Calculated properties

Sc2Zn2O (Fd-3m) | r²SCAN+rVV10 | density 4.23 g/cm³ | energy above competing phases 326 meV/atom | cohesive energy 4.18 eV/atom | states at Fermi level 0.46 per eV per atom
Po<sub>5</sub>Te<sub>4</sub>I (I4/mmm, no. 139) | r²SCAN+rVV10 | highest plasma frequency of any direction 10.10 eV
NaBiS2 (R-3m), (21-34) surface | DFT (r2SCAN) | surface energy 0.38 J/m2
VMo<sub>2</sub>C<sub>2</sub> (01-15) (R-3m, no. 166) | DFT (r2SCAN) | work function 4.45 eV
alpha-LiGaGeO<sub>4</sub> | hybrid DFT (HSE06) | energy of formation -1.99 eV/atom
ZnSc<sub>8</sub>Hf<sub>3</sub>Ti<sub>4</sub>N<sub>16</sub> (R3m, no. 160) | r²SCAN, from the optical spectrum | plasma energy of the free electrons 3.90 eV
CsSn<sub>2</sub>GeSb<sub>3</sub> (Pnma, no. 62) | hybrid DFT (HSE06) | volume 37.0 Å³/atom
Fe5Co24 (I-43m), (110) surface | DFT (r2SCAN) | work function 4.60 eV